Simulation summary

MoO2Cl2 on the hydroxylated (-111) facet of monoclinic-phase HfO2 bearing both terminal (2.3 nm⁻²) and bridging (2.3 nm⁻²) OH, molecular adsorption, coverage 0.76 nm⁻²
functional: RPA@PBEsol//r2SCAN+rVV10
remark: not checked against measurements
Ead (negative values indicate attraction to the surface): -2.16 eV

the gas-phase reaction Ga(NMe2)3 → GaH(NMe2)2 + MeN=CH2
functional: ωB97M-V//PBE0-D3(BJ)
remark: not checked against measurements
single-step enthalpy barrier at 298 K: 189.6 kJ/mol
single-step Gibbs free energy barrier at 298 K and 1 bar: 188 kJ/mol
single-step Gibbs free energy barrier at 500 K and 1 bar: 188 kJ/mol
single-step Gibbs free energy barrier at 700 K and 1 bar: 187 kJ/mol

polar orthorhombic (Pca21) HfO2 with In on 6.25% of the cation sites and compensating vacancies on 1.56% of the O sites, (001) film at +2% biaxial strain, one quasi-random Hf30In2O63 cell
functional: r2SCAN+rVV10
mean Z* of In: 3.61 e
mean Z* of Hf: 5.16 e
mean Z* of O: -2.57 e

Ge(100)-(2×1):H, one H per surface dimer atom, reaction Ge-H* + HfCl4 → Ge-HfCl3* + HCl (ligand exchange on a hydrogen-ended surface), surface supercell of 1.28 nm²
functional: transition-state theory on rev-vdW-DF2//r2SCAN+rVV10
remark: not checked against measurements; the products lie above the transition state
log10 of the rate coefficient in s⁻¹ for crossing the barrier out of the adsorbed state at 300 °C: 1.2
log10 of the rate coefficient in s⁻¹ for crossing the barrier out of the adsorbed state at 400 °C: 2.9

Al-terminated CsCl-type RhAl(111) with a flat, clean surface, primitive surface cell
functional: PBEsol + Boltzmann transport
remark: the same calculation in r2SCAN missed its lab check on pure metals
diffusivity of surface scattering, 1 - p (0 if perfectly specular): 0.523
one surface's contribution to (ρ − ρ0)d in a thick film: 14.52 μΩ cm nm
unrelaxed 1 − p, with p the Fuchs specularity parameter (0 for specular reflection): 0.522
(ρ − ρ_bulk)·d per surface of a thick film in the fully diffuse limit: 27.78 μΩ cm nm

cobalt impurity at the CSL Σ9 (114)[1-10] symmetric tilt boundary in fcc rhodium, substitutional at a Rh site 1.1 Å from the GB plane, one solute per 1.23 nm²
functional: r²SCAN
remark: this method missed its lab check
energy change on moving the solute from a substitutional site in bulk Rh to the segregation site: -0.16 eV

rutile cell of 8 TiO2 formula units with 1 Ti replaced with La and 1 Li inserted interstitially, configuration: lowest energy found, geometry: stress-free, space group: P1, axes: ideal rutile with a ≤ b, single domain, 0 K, fixed strain
functional: GGA-PBEsol
remark: the same calculation in r2SCAN+rVV10 missed its lab check; the rutile cell is partly reconstructed; the cell is polar, so this may be a frozen ferroelectric's response; undoped rutile TiO2 comes out much too soft
directionally averaged static relative permittivity εr: 36.4
static dielectric constant along a: 27.4
static permittivity εb: 28.9
static dielectric tensor component εcc: 53.0

HF adsorbed on a freestanding MoS2 monolayer with one S vacancy per 16 top-layer S sites, molecular adsorption, coverage 0.72 nm⁻²
functional: r2SCAN+rVV10
surface distortion energy: 0.00 eV
adsorbate distortion energy: 0.01 eV
interaction energy of adsorbate and substrate frozen in their adsorbed geometries: -0.24 eV
non-local van der Waals contribution to the adsorption energy: -0.09 eV
ZPE change on adsorption: 0.03 eV
harmonic wavenumber of the highest-frequency adsorbate mode: 3755 cm-1